Relaxed structures from a DFT study of these cases:
- an As vacancy with added N near the interface of Al2O3 on As-terminated In0.5Ga0.5As(001)
- an As vacancy near the interface of Al2O3 on As-terminated In0.5Ga0.5As(001)

They can include metastable forms and reference structures, such as a clean host or a free molecule. Learned potentials proposed many of the starting structures, and made any amorphous part.

A periodic cell (Al58As55Ga24H4In24NO81), relaxed in r2SCAN:
247
Lattice="11.849 0 0 0 11.7451 0 -0.5169 -0.4714 31.2563" pbc="T T T"
As 0.961 0.755 0.227
As 7.927 2.054 0.195
As 4.152 4.732 0.201
As 8.132 7.747 0.261
As 10.693 4.888 0.426
H 5.257 5.767 0.351
As 0.718 6.548 0.496
As 3.493 9.375 0.624
As 9.616 9.714 0.638
In -0.006 2.786 1.566
In 5.817 8.744 1.563
Ga 2.686 11.496 1.605
Ga 8.539 0.029 1.747
In 5.751 2.985 1.682
Ga 2.662 5.748 1.916
Ga 9.038 5.982 1.886
In 11.724 8.655 1.895
As 4.141 1.345 3.039
As 10.11 1.423 3.12
As 7.422 4.451 3.137
As 4.218 7.23 3.212
As 7.278 10.204 3.233
As 1.448 4.153 3.322
As 1.433 10.177 3.329
As 10.174 7.333 3.542
Ga 8.73 2.873 4.606
In 11.629 -0.067 4.696
In 5.696 -0.035 4.671
Ga 2.884 2.77 4.71
In 5.757 5.766 4.728
Ga 2.847 8.686 4.71
In 11.76 5.691 4.809
Ga 8.69 8.803 4.804
As 7.363 1.41 6.125
As 1.455 1.354 6.189
As 4.205 4.254 6.213
As 10.061 4.28 6.205
As 1.495 7.233 6.215
As 7.326 7.279 6.216
As 4.17 10.2 6.193
As 10.081 10.241 6.248
Ga 2.808 -0.105 7.676
Ga 8.716 -0.024 7.659
In 5.81 2.826 7.696
In 11.714 2.849 7.671
Ga 2.835 5.755 7.66
Ga 8.719 5.808 7.658
In 11.713 8.719 7.662
In 5.763 8.758 7.713
As 4.172 7.226 9.145
As 10.091 7.271 9.147
As 4.194 1.359 9.167
As 10.092 1.403 9.151
As 1.442 4.35 9.16
As 7.37 4.348 9.163
As 1.456 10.181 9.165
As 7.385 10.248 9.162
In -0.142 -0.063 10.608
Ga 2.824 2.863 10.592
Ga 8.754 2.896 10.615
Ga 2.811 8.673 10.617
Ga 8.755 8.778 10.63
In 5.813 -0.062 10.689
In -0.176 5.814 10.652
In 5.748 5.785 10.658
As 1.431 1.451 12.066
As 7.404 1.485 12.146
As 4.154 4.293 12.142
As 10.11 4.306 12.14
As 7.361 7.292 12.075
As 4.234 10.097 12.067
As 10.15 10.243 12.134
As 1.4 7.287 12.154
Ga 2.84 -0.106 13.349
Ga 8.697 5.812 13.517
Ga 8.849 0.06 13.576
Ga 2.706 5.72 13.581
In -0.102 2.906 13.67
In 5.797 2.91 13.691
In 5.818 8.688 13.677
In -0.123 8.815 13.697
As 4.171 1.206 14.906
As 4.072 7.153 15.01
As 10.048 7.231 15.001
As 7.506 10.322 14.951
As 1.557 10.432 15.032
As 7.333 4.498 15.147
As 10.227 1.464 15.252
As 1.477 4.27 15.264
Ga 2.946 8.875 16.367
Ga 8.921 8.927 16.421
In 5.746 -0.189 16.458
Ga 2.836 2.392 16.546
Ga 8.735 3.024 16.539
In -0.242 5.837 16.589
In 5.512 5.727 16.713
In 0.158 0.128 16.827
As 6.668 8.005 17.542
As 0.863 8.054 17.582
H 8.504 0.406 17.743
As 7.376 1.416 17.794
As 4.544 3.494 17.912
As 4.774 9.602 17.931
N 1.794 1.656 18.085
As 10.858 9.662 18.064
As 9.961 4.551 18.248
Al 2.445 3.297 19.003
H 1.23 7.782 19.024
O 1.31 4.489 19.669
O 9.518 11.441 19.734
O 6.851 5.898 19.832
Al 1.482 0.997 19.878
O -0.119 1.861 19.932
Al -0.288 3.654 19.862
Al 6.887 7.836 19.949
Al 8.596 5.704 19.979
O 4.546 0.445 20.147
Al 7.429 1.737 20.236
O 6.89 9.608 20.214
O 8.759 7.476 20.384
Al 10.327 0.971 20.508
O 9.11 2.295 20.52
Al 4.46 2.097 20.552
O 2.599 2.332 20.645
Al 8.263 10.64 20.57
Al 5.556 10.854 20.561
O 6.109 2.847 20.657
O 3.878 5.075 20.657
Al 2.223 5.657 20.932
Al 5.443 5.729 20.905
O 1.092 -0.315 20.959
O 7.077 0.159 20.974
O 5.446 7.513 21.097
O 2.62 7.418 21.31
O 0.368 6.303 21.485
O 11.1 3.772 21.597
O 8.737 4.937 21.59
Al 9.837 8.203 21.644
O -0.314 8.817 21.769
O 9.121 9.826 21.882
O 4.654 10.054 21.938
Al 9.289 3.291 22.014
Al 4.076 8.3 21.95
Al 0.653 10.329 22.222
O 10.491 0.672 22.268
Al 1.084 7.752 22.266
O 4.382 2.615 22.393
Al 6.117 3.312 22.42
O 1.926 4.648 22.429
O 6.255 5.115 22.426
O 7.741 2.512 22.602
Al 2.653 3.069 22.568
Al 0.164 4.951 22.558
Al 7.909 5.872 22.912
O 1.949 9.333 22.903
O 9.275 7.131 22.977
Al 9.744 10.796 23.218
Al 11.371 1.817 23.314
O 1.223 2.291 23.257
Al 4.759 10.944 23.525
O 5.857 0.698 23.729
O 10.039 2.94 23.669
O 4.075 7.689 23.661
O 11.451 10.674 23.743
O 8.448 -0.025 23.962
Al 7.439 1.433 23.97
O 1.213 7.249 23.998
O 3.494 0.472 24.066
O 7.079 7.041 24.215
O 6.067 3.11 24.27
O 11.421 5.122 24.256
O 6.105 9.954 24.31
Al 4.591 1.904 24.38
O 8.291 4.817 24.363
Al 2.552 8.521 24.482
O 9.058 9.408 24.521
O 3.191 3.23 24.56
Al 8.795 7.683 24.612
Al 5.365 7.145 24.727
O 3.733 9.926 24.795
Al 9.936 4.263 24.868
Al 7.684 10.402 24.909
O -0.087 1.372 25
Al 6.643 4.586 25.054
Al 1.519 2.343 25.151
O 5.084 5.441 25.217
Al 0.802 6.043 25.245
Al -0.139 -0.332 25.336
Al 2.998 -0.341 25.625
Al 3.572 4.555 25.735
O 7.884 1.625 25.758
O 2.455 5.849 25.877
O 9.552 6.912 25.94
Al 5.288 9.796 25.933
O 1.334 10.697 25.905
O 2.432 1.25 26.244
O 4.917 1.917 26.218
O 0.958 3.629 26.193
O 2.199 8.385 26.25
O 5.295 8.041 26.271
O 10.295 -0.04 26.421
O 9.844 3.417 26.41
Al 9.53 1.612 26.529
O 7.081 10.197 26.547
Al 6.535 2.284 26.708
O 6.792 4.051 26.708
O 0.289 6.648 26.841
O 4.39 11.053 26.833
Al 10.592 7.478 27.211
O 11.136 9.181 27.236
Al 1.124 9.501 27.296
O 3.491 3.81 27.397
Al 2.128 6.931 27.408
Al 3.482 1.991 27.485
Al 1.073 3.603 27.93
Al 10.605 10.761 27.937
Al 5.187 7.566 28.004
Al 9.669 3.652 28.243
O 3.81 6.476 28.199
Al 7.666 9.967 28.212
O 9.367 1.871 28.309
Al 6.734 4.792 28.308
O 6.884 1.979 28.378
O 6.57 6.529 28.407
O 8.379 8.414 28.356
O 0.435 11.078 28.354
O 1.833 2.084 28.577
O 1.774 8.395 28.61
Al 4.731 11.17 28.596
O 11.325 4.038 28.665
O 8.443 4.851 28.737
O 1.657 5.226 28.675
O 4.69 9.104 28.748
O 9.03 11.06 28.673
O 10.336 6.695 28.809
O 4.433 1.288 28.856
Al 3.588 4.841 28.923
O 6.529 11.131 28.964
Al 7.988 0.76 29.146
Al 8.426 6.807 29.067
O 2.955 10.989 29.141
O 5.396 4.042 29.176
Al 1.535 0.415 29.305
Al -0.11 5.656 29.358
Al 3.048 9.229 29.546
Al 5.654 2.3 29.648
H 9.517 9.449 30.464

A periodic cell (Al58As55Ga24H4In24NO81), relaxed in HSE06:
247
Lattice="11.849 0 0 0 11.7451 0 -0.5169 -0.4714 31.2563" pbc="T T T"
As 0.937 0.727 0.225
As 7.956 2.064 0.225
As 4.159 4.718 0.202
As 8.122 7.738 0.269
As 10.657 4.827 0.412
H 5.264 5.745 0.398
As 0.665 6.494 0.512
As 3.462 9.327 0.627
As 9.601 9.685 0.657
In 11.814 2.746 1.575
In 5.788 8.721 1.568
Ga 2.659 11.455 1.607
In 5.725 2.931 1.692
Ga 8.529 -0.002 1.761
Ga 2.634 5.711 1.908
Ga 9.01 5.928 1.873
In 11.692 8.603 1.906
As 4.116 1.293 3.031
As 10.097 1.379 3.126
As 7.389 4.402 3.127
As 4.197 7.186 3.197
As 7.254 10.165 3.224
As 1.421 4.111 3.31
As 1.402 10.126 3.318
As 10.142 7.274 3.533
Ga 8.7 2.821 4.605
Ga 2.849 2.715 4.702
In 5.723 5.712 4.714
Ga 2.816 8.63 4.702
In 11.601 11.614 4.695
In 5.665 11.654 4.669
In 11.727 5.636 4.802
Ga 8.657 8.743 4.797
As 7.329 1.353 6.111
As 1.421 1.29 6.172
As 4.181 4.195 6.191
As 10.036 4.221 6.194
As 1.459 7.175 6.199
As 7.288 7.217 6.199
As 4.142 10.139 6.178
As 10.054 10.176 6.232
Ga 8.682 -0.092 7.643
Ga 2.8 5.687 7.643
Ga 8.681 5.742 7.647
In 5.772 2.763 7.682
In 11.675 2.774 7.656
In 5.725 8.688 7.697
In 11.678 8.651 7.653
Ga 2.773 11.574 7.667
As 4.164 1.29 9.144
As 10.06 1.328 9.132
As 1.412 4.264 9.127
As 7.327 4.279 9.145
As 4.14 7.155 9.122
As 10.061 7.198 9.127
As 1.416 10.112 9.149
As 7.346 10.175 9.132
In 11.671 -0.136 10.599
Ga 2.786 2.781 10.581
Ga 8.708 2.814 10.598
In 5.699 5.706 10.641
In 11.639 5.717 10.61
Ga 2.774 8.596 10.601
Ga 8.715 8.706 10.606
In 5.78 -0.137 10.659
As 7.314 7.214 12.04
As 4.204 10.035 12.032
As 1.392 1.37 12.055
As 7.35 1.403 12.125
As 4.123 4.207 12.127
As 10.092 4.208 12.1
As 1.365 7.172 12.103
As 10.102 10.167 12.103
Ga 2.818 -0.18 13.348
Ga 8.666 5.713 13.449
Ga 8.811 -0.004 13.56
Ga 2.645 5.606 13.569
In 5.775 8.623 13.633
In -0.168 8.694 13.611
In -0.148 2.809 13.669
In 5.733 2.799 13.688
As 4.067 1.178 14.948
As 4.031 7.081 14.949
As 9.988 7.15 14.925
As 1.498 10.269 14.931
As 7.445 10.252 14.921
As 7.34 4.386 15.087
As 10.217 1.32 15.238
As 1.425 4.163 15.271
Ga 2.901 8.792 16.323
Ga 8.864 8.828 16.358
In 5.673 11.484 16.413
Ga 8.752 2.921 16.504
In 11.557 5.771 16.488
In 5.511 5.65 16.564
Ga 2.657 2.198 16.731
In 0.179 -0.096 16.777
As 6.613 7.927 17.494
As 0.782 7.967 17.52
H 8.452 0.321 17.742
As 7.337 1.349 17.768
As 4.543 3.438 17.765
N 1.652 1.047 17.853
As 4.733 9.521 17.894
As 10.765 9.545 17.968
As 9.981 4.536 18.245
H 1.117 7.662 18.965
Al 2.989 3.966 19.403
O 9.605 -0.224 19.73
Al 1.513 1.066 19.695
O 1.395 4.69 19.746
O 6.864 5.899 19.823
O -0.05 1.993 19.88
Al -0.174 3.766 19.852
Al 6.912 7.848 19.894
Al 8.618 5.715 19.961
O 4.564 0.345 20.204
Al 7.455 1.733 20.192
O 6.956 9.62 20.166
O 2.727 2.402 20.335
O 8.766 7.488 20.378
Al 10.41 1.072 20.475
O 9.116 2.339 20.525
O 3.804 5.173 20.539
Al 8.34 10.678 20.499
Al 4.451 1.964 20.638
Al 5.644 10.827 20.594
O 6.082 2.768 20.695
O 1.095 -0.17 20.927
Al 5.455 5.759 20.863
O 7.138 0.16 20.963
Al 2.125 5.85 21.025
O 5.444 7.527 21.071
O 2.631 7.53 21.376
O 11.155 3.858 21.593
O 8.74 4.972 21.592
O 0.385 6.405 21.59
Al 9.845 8.251 21.621
O -0.306 8.908 21.757
O 9.142 9.879 21.854
Al 9.32 3.335 22.005
Al 4.131 8.347 21.978
O 4.741 10.062 21.991
Al 0.664 10.454 22.17
O 10.541 0.779 22.251
Al 1.078 7.895 22.332
O 4.327 2.681 22.398
Al 6.129 3.318 22.424
O 6.222 5.128 22.384
O 1.98 4.785 22.5
O 7.775 2.583 22.644
Al 0.177 5.009 22.615
Al 2.725 3.27 22.873
Al 7.907 5.907 22.897
O 1.935 9.46 22.93
O 9.277 7.175 22.957
Al 9.758 10.855 23.184
Al 11.415 1.9 23.311
O 1.258 2.44 23.332
Al 4.797 10.999 23.553
O 5.887 0.774 23.714
O 10.092 3.034 23.667
O 4.09 7.751 23.686
O 11.451 10.745 23.719
O 8.488 0.028 23.977
Al 7.481 1.478 23.978
O 1.218 7.377 24.045
O 3.543 0.532 24.113
O 7.079 7.082 24.194
O 6.053 3.176 24.274
O -0.4 5.202 24.308
O 8.292 4.876 24.373
O 6.138 10.042 24.351
Al 4.643 1.939 24.453
Al 2.564 8.626 24.506
O 9.071 9.447 24.496
O 3.245 3.312 24.642
Al 8.81 7.725 24.591
Al 5.381 7.206 24.75
O 3.769 9.988 24.814
Al 9.946 4.331 24.887
Al 7.731 10.454 24.93
O -0.053 1.397 24.983
Al 6.648 4.634 25.072
Al 1.499 2.361 25.236
Al -0.132 -0.303 25.323
O 5.097 5.507 25.252
Al 0.798 6.178 25.279
Al 3.027 -0.296 25.657
O 7.898 1.675 25.769
Al 3.593 4.641 25.821
O 2.436 5.898 25.907
O 9.582 6.985 25.927
O 1.353 10.741 25.892
Al 5.332 9.855 25.966
O 2.467 1.291 26.284
O 4.952 1.96 26.261
O 0.971 3.636 26.267
O 5.329 8.1 26.289
O 2.23 8.445 26.272
O 10.327 0.03 26.434
O 9.853 3.467 26.423
Al 9.541 1.669 26.554
O 7.13 10.242 26.565
Al 6.567 2.333 26.747
O 6.8 4.098 26.722
O 0.294 6.742 26.881
O 4.42 11.098 26.86
Al 10.573 7.559 27.239
O 11.15 9.254 27.248
Al 1.14 9.556 27.308
O 3.517 3.859 27.444
Al 2.138 6.995 27.44
Al 3.505 2.037 27.536
Al 1.1 3.642 27.992
Al 5.202 7.614 28.021
Al 10.645 10.835 27.953
O 3.826 6.519 28.208
Al 7.714 10.005 28.228
O 9.389 1.92 28.325
Al 9.69 3.7 28.274
Al 6.752 4.846 28.324
O 8.429 8.448 28.35
O 0.484 11.13 28.348
O 6.917 2.024 28.409
O 6.584 6.581 28.412
O 1.873 2.125 28.625
O 1.793 8.456 28.621
Al 4.765 11.21 28.624
O 11.345 4.087 28.686
O 8.46 4.904 28.735
O 1.673 5.28 28.702
O 9.067 11.106 28.689
O 10.346 6.741 28.822
O 4.711 9.148 28.768
O 4.474 1.33 28.884
Al 3.608 4.892 28.967
O 6.565 11.159 28.975
Al 8.442 6.85 29.093
Al 8.011 0.794 29.177
O 5.431 4.091 29.202
O 2.996 11.036 29.181
Al 1.567 0.448 29.345
Al -0.096 5.711 29.362
Al 3.07 9.273 29.57
Al 5.686 2.35 29.683
H 9.502 9.438 30.486

A periodic cell (Al58As55Ga24H4In24NO81, charge +1, net moment 1 μB), relaxed in HSE06:
247
Lattice="11.849 0 0 0 11.7451 0 -0.5169 -0.4714 31.2563" pbc="T T T"
As 0.934 0.736 0.233
As 7.948 2.063 0.207
As 4.148 4.708 0.186
As 8.154 7.716 0.278
As 10.658 4.842 0.403
H 5.231 5.759 0.377
As 0.661 6.511 0.473
As 9.597 9.693 0.644
As 3.981 9.908 0.633
In 11.807 2.772 1.573
Ga 8.539 0.016 1.749
In 5.751 2.972 1.669
In 5.97 8.624 1.707
Ga 2.627 11.668 1.75
Ga 2.6 5.681 1.866
Ga 9.041 5.933 1.897
In 11.677 8.608 1.889
As 4.166 1.387 3.099
As 10.1 1.402 3.116
As 7.404 4.428 3.122
As 4.14 7.22 3.132
As 1.414 4.128 3.319
As 1.423 10.125 3.282
As 7.32 10.209 3.286
As 10.163 7.298 3.548
Ga 8.713 2.846 4.616
In 5.685 -0.068 4.708
Ga 2.863 2.782 4.744
In 5.741 5.768 4.68
Ga 2.828 8.673 4.716
In 11.625 11.646 4.676
In 11.741 5.663 4.823
Ga 8.707 8.778 4.841
As 7.349 1.386 6.123
As 1.437 1.316 6.166
As 10.047 4.243 6.198
As 4.205 4.27 6.188
As 1.479 7.206 6.2
As 7.298 7.252 6.193
As 4.155 10.162 6.189
As 10.104 10.215 6.248
Ga 8.708 -0.062 7.657
In 5.787 2.808 7.684
In 11.687 2.793 7.666
Ga 2.818 5.731 7.663
Ga 8.687 5.763 7.653
In 5.741 8.712 7.715
In 11.706 8.68 7.677
Ga 2.782 11.604 7.679
As 4.179 1.324 9.136
As 10.076 1.355 9.145
As 1.425 4.292 9.123
As 4.157 7.186 9.138
As 10.072 7.221 9.122
As 7.365 10.203 9.131
As 7.34 4.307 9.154
As 1.437 10.142 9.163
In -0.167 -0.114 10.615
Ga 2.796 2.806 10.585
Ga 8.719 2.838 10.611
In 11.647 5.739 10.615
Ga 2.789 8.624 10.621
Ga 8.729 8.727 10.613
In 5.792 -0.109 10.66
In 5.71 5.728 10.658
As 7.328 7.236 12.044
As 4.222 10.06 12.038
As 1.405 1.395 12.058
As 7.36 1.423 12.13
As 4.131 4.225 12.131
As 10.104 4.23 12.106
As 1.374 7.193 12.105
As 10.113 10.184 12.109
Ga 2.826 -0.16 13.353
Ga 8.674 5.733 13.459
Ga 8.82 0.011 13.568
Ga 2.65 5.622 13.576
In 5.787 8.639 13.643
In -0.16 8.709 13.623
In -0.138 2.828 13.678
In 5.738 2.813 13.696
As 9.998 7.163 14.934
As 1.509 10.285 14.934
As 7.456 10.264 14.928
As 4.073 1.19 14.953
As 4.04 7.093 14.952
As 7.344 4.399 15.089
As 10.227 1.333 15.24
As 1.436 4.177 15.277
Ga 2.905 8.8 16.328
Ga 8.874 8.841 16.369
In 5.678 11.492 16.414
Ga 8.758 2.932 16.503
In 11.564 5.778 16.496
In 5.513 5.654 16.572
Ga 2.665 2.2 16.743
In 0.187 -0.087 16.787
As 6.618 7.931 17.496
As 0.791 7.973 17.523
H 8.457 0.326 17.732
As 7.343 1.354 17.757
As 4.542 3.436 17.783
N 1.659 1.056 17.868
As 4.741 9.528 17.896
As 10.777 9.553 17.978
As 9.979 4.532 18.238
H 1.135 7.674 18.967
Al 2.976 3.957 19.414
O 9.581 -0.246 19.725
Al 1.51 1.053 19.712
O 1.381 4.677 19.747
Al -0.185 3.745 19.845
O 6.851 5.887 19.823
O -0.061 1.971 19.883
Al 6.899 7.832 19.898
Al 8.607 5.703 19.954
O 4.534 0.332 20.196
Al 7.443 1.718 20.181
O 6.937 9.6 20.175
O 2.712 2.405 20.383
O 8.756 7.473 20.377
Al 10.393 1.049 20.465
O 9.106 2.319 20.515
Al 8.316 10.661 20.502
Al 4.448 1.951 20.633
O 3.789 5.158 20.553
Al 5.615 10.807 20.574
O 6.073 2.757 20.688
O 1.095 -0.187 20.937
O 7.11 0.146 20.947
Al 5.443 5.743 20.866
Al 2.108 5.835 21.032
O 5.429 7.509 21.076
O 2.612 7.514 21.387
O 11.139 3.839 21.584
O 8.729 4.953 21.582
O 0.37 6.389 21.601
Al 9.833 8.237 21.62
O -0.317 8.893 21.766
O 9.127 9.862 21.854
Al 9.309 3.316 21.992
Al 4.114 8.328 21.98
O 4.717 10.045 21.983
O 10.521 0.748 22.242
Al 0.66 10.434 22.174
Al 1.061 7.876 22.349
O 4.331 2.646 22.409
Al 6.126 3.3 22.419
O 6.214 5.109 22.387
O 1.96 4.754 22.497
O 7.766 2.56 22.635
Al 0.16 4.984 22.61
Al 2.704 3.224 22.822
Al 7.901 5.887 22.888
O 1.919 9.437 22.949
O 9.265 7.156 22.955
Al 9.755 10.848 23.169
Al 11.4 1.867 23.302
O 1.243 2.396 23.313
Al 4.784 10.975 23.544
O 5.878 0.745 23.715
O 10.081 3.005 23.654
O 4.073 7.732 23.691
O 11.444 10.735 23.72
O 8.477 0.004 23.97
Al 7.47 1.453 23.966
O 3.529 0.504 24.106
O 1.202 7.357 24.067
O 7.068 7.051 24.198
O 6.049 3.152 24.273
O 11.435 5.176 24.305
O 6.122 10.01 24.342
Al 4.627 1.919 24.424
O 8.287 4.854 24.362
Al 2.55 8.601 24.52
O 9.06 9.424 24.502
O 3.22 3.284 24.618
Al 8.797 7.703 24.587
Al 5.369 7.185 24.743
O 3.754 9.963 24.823
Al 9.934 4.301 24.869
Al 7.716 10.429 24.917
O -0.073 1.387 24.986
Al 6.638 4.624 25.052
Al 1.492 2.349 25.212
O 5.081 5.485 25.241
Al -0.138 -0.317 25.321
Al 0.788 6.135 25.282
Al 3.012 -0.316 25.65
O 7.894 1.654 25.757
Al 3.578 4.613 25.791
O 2.433 5.881 25.909
O 9.564 6.966 25.93
O 1.337 10.719 25.909
Al 5.318 9.835 25.956
O 4.935 1.939 26.245
O 0.967 3.629 26.247
O 2.447 1.272 26.273
O 5.321 8.079 26.286
O 2.222 8.426 26.305
O 10.32 0.004 26.433
O 9.847 3.445 26.41
Al 9.537 1.645 26.533
O 7.111 10.233 26.557
Al 6.555 2.318 26.713
O 6.791 4.083 26.705
O 0.286 6.705 26.894
O 4.405 11.077 26.86
Al 10.569 7.534 27.223
O 11.142 9.226 27.261
Al 1.125 9.535 27.322
O 3.507 3.838 27.425
Al 2.133 6.958 27.443
Al 3.496 2.019 27.509
Al 10.626 10.812 27.947
Al 1.09 3.624 27.971
Al 5.202 7.584 28.007
Al 9.679 3.681 28.246
O 3.82 6.5 28.218
Al 7.689 9.998 28.219
O 9.378 1.902 28.311
Al 6.744 4.812 28.308
O 6.9 2.01 28.382
O 6.579 6.548 28.409
O 8.383 8.44 28.367
O 0.46 11.106 28.371
O 1.857 2.108 28.613
Al 4.756 11.214 28.612
O 11.333 4.073 28.67
O 8.45 4.878 28.729
O 1.669 5.261 28.687
O 1.776 8.422 28.665
O 9.049 11.091 28.684
O 10.319 6.728 28.808
O 4.702 9.109 28.771
O 4.451 1.315 28.876
Al 3.607 4.863 28.944
O 6.546 11.154 28.972
Al 8.004 0.79 29.149
Al 8.421 6.827 29.058
O 5.416 4.07 29.192
O 2.978 11.013 29.166
Al 1.552 0.44 29.331
Al -0.107 5.704 29.317
Al 3.07 9.254 29.528
Al 5.676 2.329 29.657
H 9.483 9.425 30.466
